With HSE06 ΔSCF on r2SCAN+rVV10 geometries, we obtain for a Cl atom (bonded to Cl, and to Hf of the surface) of intact adsorbed Cl2 on pristine monoclinic HfO2(001) (adsorbate coverage of 0.95 per nm²) (remark: its lab check passed, but had no case like this; the surface is metastable, as it has a lower form; partly dissociated, with a bond stretched by over 18%; at best metastable, as a reacted form is lower; a bond of the surface opens) a Cl 2p3/2 core-level binding energy (CLBE, from the surface's pre-adsorption vacuum level, aligned to one measured peak) of 204.20 eV.
With PBEsol ΔSCF on r2SCAN+rVV10 geometries, we obtain for a Cl atom (bonded to 3 Ta of the surface) of the adsorbed product of the step BCl3 → BCl2* + Cl* on clean Ta(110) surface (adsorbate coverage of 0.81 per nm²) (remark: its lab check passed, but had no case like this; the product may have lower forms) a Cl 2p3/2 BE (vs. EF, one-point calibration to experiment) of 199.76 eV.
With HSE06 ΔSCF on r2SCAN+rVV10 geometries, we obtain for a Cl atom (in Cl4Si2; bonded to Si, and to Si of the surface; Cl-Si 2.22 Å, Cl-surface Si 2.33 Å) of reacted Si2Cl6 (split into Cl4Si2 (on N and Si) and 2 × Cl (on Si)) on β-Si3N4 (0001) surface without adsorbates (adsorbate coverage of 0.67 per nm²) (remark: its lab check passed, but had no case like this; the surface is metastable, as it has a lower form; other products may be lower) a Cl 2p3/2 core-level binding energy (CLBE, from the surface's pre-adsorption vacuum level, aligned to one measured peak) of 206.04 eV.
With r2SCAN ΔSCF on r2SCAN+rVV10 geometries, we obtain for a Cl atom (in CH2AlCl; bonded to Al) of reacted AlMe2Cl (split into CH2AlCl (on C), CH3 (on C) and H (on C)) on hydrogen-free diamond(100) (2×1) symmetric-dimer surface (adsorbate coverage of 0.99 per nm²) (remark: its lab check passed, but had no case like this; other products may be lower) a Cl 2p3/2 core-level binding energy (CLBE, from the surface's pre-adsorption vacuum level, aligned to one measured peak) of 205.26 eV.